Computed values

We ran LAK on r2SCAN geometries on a Zn atom (bonded to 4 O at 1.93 to 2.08 Å) in low-density a-InGaZnO4 (ρ = 5.24 g/cm³) (sample 5, generated by quenching, no defect introduced) (remark: such values missed their lab check; a learned potential made the glass) and found that its ⁶⁷Zn quadrupole coupling constant (C_Q) is 20.8 MHz.